Calculated properties

Within r2SCAN+SOC, MgScAu<sub>2</sub>Si<sub>2</sub> (space group P-6m2, No. 187) is found to have a density of states within about 0.2 eV of the Fermi level of 0.298 states/eV per atom.